Simulation summary

ordered YTa0.5Nb0.5O4 (space group Pnc2), at 12 GPa by r2SCAN (remark: doubtful) => hole mass (harmonic mean over directions) 3.712 m_e
Na2LiSbSe4 (space group I-4) by TASK => hole mass (harmonic mean over directions) 1.069 m_e
Zr2SOH2Br2 (space group Pm) by optB88-vdW => hole mass (harmonic mean over directions) 1.014 m_e
C16H20Te2 (space group P-1) by rVV10 => hole mass (harmonic mean over directions) 3.469 m_e, shear modulus (Hill average) 3.87 GPa, Young's modulus (Hill average) 10.54 GPa, Poisson's ratio (Hill average) 0.362